First-principles data

gaseous BFCl2⁺, doublet, cation of: dichlorofluoroborane by ωB97X-D3(BJ) → Hirshfeld atomic charge of B 0.38 e, Hirshfeld atomic charge of F -0.04 e, charge on each chlorine atom by Hirshfeld partitioning 0.33 e, unpaired spin population on boron from Hirshfeld analysis 0.02, unpaired spin population on fluorine from Hirshfeld analysis 0.00, per-atom Cl Hirshfeld spin population 0.49
gaseous BCl3(PMe3)⁻, doublet, in loosely held pieces, anion of: trichloro(trimethylphosphine)boron by ωB97X-D3(BJ) (remark: the ion is at best metastable) → Hirshfeld atomic charge of B -0.11 e, minimum Hirshfeld charge on a single Cl atom -0.28 e, Hirshfeld charge of the most positive chlorine atom -0.25 e, unpaired spin population on boron from Hirshfeld analysis 0.65, per-atom Cl Hirshfeld spin population 0.11
gaseous BOCl⁻, doublet, anion of: chlorooxoboron by ωB97X-D3(BJ) → Hirshfeld atomic charge of B -0.11 e, Hirshfeld atomic charge of O -0.53 e, Hirshfeld atomic charge of Cl -0.36 e, unpaired spin population on boron from Hirshfeld analysis 0.68, unpaired spin population on oxygen from Hirshfeld analysis 0.11, unpaired spin population on chlorine from Hirshfeld analysis 0.21
gaseous BBr3(SMe2)⁺, doublet, in loosely held pieces, cation of: tribromo(dimethyl sulfide)boron by ωB97X-D3(BJ) (remark: DFT may falsely share the charge between the ion's pieces) → Hirshfeld atomic charge of B 0.11 e, minimum Hirshfeld charge on a single Br atom 0.03 e, Hirshfeld charge of the most positive bromine atom 0.08 e, unpaired spin population on boron from Hirshfeld analysis 0.01, minimum Hirshfeld atomic spin population ρ_s(Br) 0.00, maximum Hirshfeld spin population ρ_s(Br) 0.20
gaseous BF(OH2)⁺, doublet, cation of: aquafluoroboron by ωB97X-D3(BJ) → Hirshfeld atomic charge of B 0.46 e, Hirshfeld atomic charge of F -0.05 e, Hirshfeld charge on the aqua ligand 0.59 e, unpaired spin population on boron from Hirshfeld analysis 0.83, unpaired spin population on fluorine from Hirshfeld analysis 0.06, Hirshfeld spin population on the aqua ligand 0.1
gaseous BH2(vinyl), name: vinylborane by ωB97X-D3(BJ) → Hirshfeld atomic charge of B 0.15 e, Hirshfeld partial charge of each terminal H ligand at the B center -0.06 e, total Hirshfeld charge on the vinyl (C2H3) moiety -0.04 e
gaseous BH2Me, name: methylborane by ωB97X-D3(BJ) → Hirshfeld atomic charge of B 0.17 e, Hirshfeld partial charge of each terminal H ligand at the B center -0.06 e, Hirshfeld charge of the methyl ligand -0.05 e
gaseous B(CF3)3⁻, doublet, anion of: tris(trifluoromethyl)borane by ωB97X-D3(BJ) → Hirshfeld atomic charge of B -0.12 e, Hirshfeld charge on each trifluoromethyl ligand -0.29 e, unpaired spin population on boron from Hirshfeld analysis 0.57, Hirshfeld spin population on each trifluoromethyl ligand 0.14
gaseous BH2Me⁺, doublet, cation of: methylborane by ωB97X-D3(BJ) → Hirshfeld atomic charge of B 0.41 e, lowest partial atomic charge (Hirshfeld) on a lone hydrogen attached to the central boron 0.04 e, max q_Hirshfeld(terminal H on central B) 0.11 e, Hirshfeld charge of the methyl ligand 0.45 e, unpaired spin population on boron from Hirshfeld analysis 0.27, minimum Hirshfeld N_α − N_β for one terminal H on the central B 0.01
gaseous BCl(PH3)⁺, doublet, cation of: chloro(phosphine)boron by ωB97X-D3(BJ) → Hirshfeld atomic charge of B 0.17 e, Hirshfeld atomic charge of Cl 0.14 e, Hirshfeld (stockholder) charge on the phosphane ligand 0.69 e, unpaired spin population on boron from Hirshfeld analysis 0.68, unpaired spin population on chlorine from Hirshfeld analysis 0.13, Hirshfeld spin population (N_α − N_β) of the phosphine moiety 0.20
gaseous BMe(OH)⁻, singlet, anion of: hydroxo(methyl)boron by ωB97X-D3(BJ) → Hirshfeld atomic charge of B -0.46 e, Hirshfeld charge of the methyl ligand -0.30 e, q_Hirshfeld(OH) -0.24 e
gaseous BN⁺, quartet, cation of: boron mononitride by ωB97X-D3(BJ) → Hirshfeld atomic charge of B 0.79 e, Hirshfeld atomic charge of N 0.21 e, unpaired spin population on boron from Hirshfeld analysis 1.26, unpaired spin population on nitrogen from Hirshfeld analysis 1.74
gaseous B(CH2Ph)Cl2⁻, doublet, anion of: (benzyl)dichloroborane by ωB97X-D3(BJ) → Hirshfeld atomic charge of B -0.11 e, Hirshfeld charge on the benzyl ligand -0.37 e, charge on each chlorine atom by Hirshfeld partitioning -0.26 e, unpaired spin population on boron from Hirshfeld analysis 0.65, Hirshfeld spin population on the benzyl ligand 0.14, per-atom Cl Hirshfeld spin population 0.11
gaseous BMe(OEt), name: ethoxo(methyl)boron by ωB97X-D3(BJ) → Hirshfeld atomic charge of B 0.11 e, Hirshfeld charge of the methyl ligand -0.05 e, stockholder (Hirshfeld) charge on the EtO ligand -0.06 e, unpaired spin population on boron from Hirshfeld analysis 0.74, Hirshfeld spin population of the methyl group 0.12, ethoxy group spin population (Hirshfeld) 0.14
gaseous BHCl⁻, singlet, anion of: chlorohydridoboron by ωB97X-D3(BJ) → Hirshfeld atomic charge of B -0.49 e, Hirshfeld atomic charge of H -0.16 e, Hirshfeld atomic charge of Cl -0.36 e
gaseous BEt2Cl⁻, doublet, anion of: chlorodiethylborane by ωB97X-D3(BJ) (remark: the ion is at best metastable) → Hirshfeld atomic charge of B -0.12 e, least positive Hirshfeld charge on one ethyl ligand -0.30 e, most positive Hirshfeld charge on one ethyl ligand -0.28 e, Hirshfeld atomic charge of Cl -0.29 e, unpaired spin population on boron from Hirshfeld analysis 0.62, lowest Hirshfeld spin population on one ethyl ligand 0.13